tetragonal BaMg4B5 in P4/mmm by r²SCAN → enthalpy of formation -0.26 eV per atom
orthorhombic LaMg2I7 in Cmcm by a calculation of effective masses (r2SCAN on HSE06+D3's structure, without spin-orbit coupling) (remark: or more) → electron effective mass in the heaviest direction 50 m_0
cubic TlRa2TaO6 in Fm-3m by r²SCAN → electron density-of-states effective mass 0.72 m_0, lightest principal electron mass 0.35 m_0, electron effective mass in the heaviest direction 0.35 m_0, CB to CB+1 separation ΔE at the CBM k-point 2.24 eV, valence-band DOS effective mass 8.80 m_0, minimum eigenvalue of the hole effective-mass tensor 0.87 m_0
orthorhombic Hf3Ni2Ge3 in Cmcm by r2SCAN+rVV10 → enthalpy of formation -0.77 eV per atom
tetragonal ZrO2 in P-421m by r2SCAN, of the electrons alone, at long wavelengths → index of refraction 2.277, double refraction 0.086 [lab value: ZrO2 (phase not stated): refractive index = 2.2 (mean index), size of the birefringence = 0.07]
Ga3Si5P2 in Pmma, no spin by r²SCAN → volume per atom 20.6 Å^3/atom
orthorhombic CuGa5Ti2O12 in Pbam by r²SCAN → volume per atom 11.0 Å^3/atom
tetragonal Cd2GeSe4 in I-4 by DD-r2SCANH with spin-orbit coupling → calculated electronic band gap 2.07 eV
CaMg2Sb2 in P-3m1 by an independent-particle absorption spectrum (r2SCAN, shifted to HSE06's gap) → high-frequency dielectric constant ε_∞ in the independent-particle approximation 9.16, difference in optical absorption threshold between polarizations 0.04 eV, calculated offset of the absorption edge above E_g 1.12 eV
monoclinic Na2Cr2O7 in C2/m by r²SCAN → total magnetic moment per atom 0.00 μB/atom
tetragonal Mg2MnAsN in P4/mmm by r²SCAN → total magnetic moment per atom 0.00 μB/atom
BaIn in Cmcm by GGA-PBEsol → λ⟨ω²⟩ 20 meV², electron-phonon-coupling-weighted log-average phonon energy 7.8 meV
orthorhombic KCl3 in Pnnm by r2SCAN+rVV10 → volume per atom 28.1 Å^3/atom
Na2Si3O7 in P21/c by r2SCAN+rVV10 → enthalpy of formation -2.81 eV per atom
rhombohedral K3Pb3BiO6 in R3 by r²SCAN → crystal density 5.68 g/cc, decomposition energy ΔE_d (compound minus competing phases) 74 meV per atom, E_coh 3.68 eV per atom
CsClF in I4/mmm by DD-r2SCANH with spin-orbit coupling → calculated electronic band gap 6.95 eV